SiO2 (space group No. 70), neutral O vacancy defect (v_O) (site 2 of 2), Si-rich case, periodic cell with 36 atoms; DFT-PBEsol; defect formation enthalpy ΔHf: 1.20 eV
Ta3SbO10 (space group No. 6), neutral O interstitial (O_i), 28-atom supercell, elemental reference states; DFT-PBEsol; defect formation enthalpy ΔHf: 0.96 eV
NaGaSe2 (space group I4/mcm), neutral Ga vacancy, 32-atom cell, from the pure elements; DFT-PBEsol (remark: doubtful); defect formation enthalpy ΔHf: 4.43 eV
HfZrC2 (space group No. 123), neutral C vacancy defect (v_C) (next to 4 Hf and 2 Zr), 32-atom supercell, elemental reference states; PET-OMat-S (machine-learned potential); defect formation enthalpy ΔHf: 1.23 eV
Pb3S2Se (space group No. 139), neutral Pb vacancy defect (v_Pb) (next to 5 S and 1 Se), 30-atom supercell, elemental reference states; DFT-PBE (remark: doubtful); defect formation enthalpy ΔHf: 1.99 eV
GeSi2N4 (space group No. 9), neutral N vacancy defect (v_N) (site 4 of 4), 28-atom supercell, elemental reference states; PET-OMat-S (machine-learned potential); defect formation enthalpy ΔHf: 3.60 eV
AlSe (space group No. 12), neutral Se interstitial (Se_i), Se-rich case, periodic cell with 36 atoms; DFT (LDA) (remark: doubtful: it includes the strain energy of another functional's geometry); defect formation enthalpy ΔHf: -0.54 eV
AlBN2 (space group No. 156), neutral O interstitial defect (O_i), (0001) biaxial strain ε = -1.6%, 36-atom cell, relative to the pure elements; MACE-MPA-0 (machine-learned potential); defect formation enthalpy ΔHf: 0.50 eV
ScAlN2 (space group No. 123), neutral N vacancy defect (v_N) (next to 4 Al and 2 Sc), 32-atom supercell, elemental reference states; DFT (r2SCAN); defect formation enthalpy ΔHf: 3.74 eV
Mg2GeSiO6 (space group No. 146), neutral Ge vacancy defect (v_Ge), 40-atom supercell, elemental reference states; PET-OMat-S (machine-learned potential); defect formation enthalpy ΔHf: 9.89 eV
R8 Ge (space group No. 148), neutral Ge interstitial (Ge_i), 32-atom supercell, elemental reference states; DFT (LDA) (remark: doubtful: it includes the strain energy of another functional's geometry); defect formation enthalpy ΔHf: 1.98 eV
Li3Ga2 (space group No. 166), neutral Ga-on-Li antisite (Ga_Li) (next to 8 Ga and 6 Li), Ga-rich case, periodic cell with 35 atoms; DFT-PBEsol; defect formation enthalpy ΔHf: 0.21 eV
Cs3Rb3Cl3IBr2 (space group No. 35), neutral Cs vacancy defect (v_Cs) (next to 2 Br, 4 Cl, 4 Cs, 2 I and 2 Rb), 36-atom supercell, elemental reference states; DFT (r2SCAN) (remark: doubtful: it includes the strain energy of another functional's geometry); defect formation enthalpy ΔHf: 4.39 eV
LiGeNbO5 (space group Pnma), neutral Li-on-Nb antisite, 32-atom cell, from the pure elements; DFT-PBEsol (remark: doubtful: it includes the strain energy of another functional's geometry); defect formation enthalpy ΔHf: 12.30 eV
PtS2 (space group No. 164), neutral S vacancy defect (v_S), S-rich case, periodic cell with 27 atoms; PET-MAD-S 1.6+D3(BJ) (machine-learned potential) (remark: doubtful: it relaxed to a cell whose proportions differ from the given one's by over 8%); defect formation enthalpy ΔHf: 2.61 eV
rhombohedral GeSe (space group R3m), neutral Se vacancy, 32-atom cell, Se-rich; DFT-PBEsol; defect formation enthalpy ΔHf: 2.17 eV
M'-YTaO4, neutral O vacancy defect (v_O) (4-fold site), 24-atom supercell, elemental reference states; DFT-PBE; defect formation enthalpy ΔHf: 5.85 eV
Sr3ZrTi2O9 (space group No. 164), neutral Sr vacancy defect (v_Sr) (site 2 of 2), 30-atom supercell, elemental reference states; MACE-MPA-0 (machine-learned potential); defect formation enthalpy ΔHf: 7.94 eV
Na6O2BrCl (space group No. 225), neutral Br-on-Cl antisite (Br_Cl), 40-atom supercell, elemental reference states; SevenNet-0 (machine-learned potential); defect formation enthalpy ΔHf: 0.29 eV
Re3As2S3 (space group No. 189), neutral As-on-Re antisite (As_Re), 24-atom supercell, elemental reference states; PET-OMAD-S (machine-learned potential); defect formation enthalpy ΔHf: 0.09 eV
Cd2SSe (space group No. 160), neutral S interstitial (S_i), 28-atom supercell, elemental reference states; DFT-PBE (remark: doubtful: it includes the strain energy of another functional's geometry); defect formation enthalpy ΔHf: 1.73 eV
Ga2AsP (space group No. 115), neutral Ga vacancy defect (v_Ga) (next to 4 P), 32-atom supercell, elemental reference states; DFT-PBE; defect formation enthalpy ΔHf: 3.93 eV
TaNbN2 (space group No. 38), neutral N vacancy defect (v_N), (11-20) biaxial strain ε = +3%, 32-atom cell, relative to the pure elements; DFT-PBE; defect formation enthalpy ΔHf: 2.69 eV
In4AlAsP4 (space group Cm), neutral Al-on-In antisite (site 3 of 4), 30-atom cell, from the pure elements; DFT-PBEsol; defect formation enthalpy ΔHf: -0.63 eV
MoAl12 (space group No. 204), neutral B interstitial defect (B_i), Mo-rich case, periodic cell with 26 atoms; RPBE (remark: doubtful: it includes the strain energy of another functional's geometry); defect formation enthalpy ΔHf: 0.97 eV
3C-SiC (space group No. 216), neutral Li interstitial defect (Li_i), Si-rich case, periodic cell with 32 atoms; DFT-PBEsol (remark: doubtful); defect formation enthalpy ΔHf: 1.89 eV
Sr2Ca2Sb2O (space group No. 44), neutral Sr-on-Ca antisite (Sr_Ca) (14-fold site), 35-atom supercell, elemental reference states; DFT (r2SCAN) (remark: doubtful: it includes the strain energy of another functional's geometry); defect formation enthalpy ΔHf: 0.34 eV
VWMoSi6 (space group No. 42), neutral Si vacancy defect (Va_Si) (next to 1 Mo, 5 Si, 3 V and 1 W), 27-atom supercell, elemental reference states; PET-OMat-S (machine-learned potential); defect formation enthalpy ΔHf: 2.71 eV
LiYS2 (space group No. 166), neutral Y interstitial (Y_i), 28-atom supercell, elemental reference states; MACE-MPA-0+D3(BJ) (machine-learned potential); defect formation enthalpy ΔHf: -0.81 eV
NbMoS2Se2 (space group No. 156), neutral Se vacancy defect (v_Se) (site 2 of 4), 36-atom supercell, elemental reference states; rev-vdW-DF2; defect formation enthalpy ΔHf: 3.01 eV
InGa4Al2Sb7 (space group No. 8), neutral In-on-Ga antisite (In_Ga) (site 4 of 4), 42-atom supercell, elemental reference states; SevenNet-l3i5 (machine-learned potential); defect formation enthalpy ΔHf: 0.02 eV
ZrTiO4 (space group No. 119), neutral Zr vacancy defect (v_Zr), (001) biaxial strain ε = +1.6%, 30-atom cell, relative to the pure elements; MACE-MPA-0+D3(BJ) (machine-learned potential); defect formation enthalpy ΔHf: 15.32 eV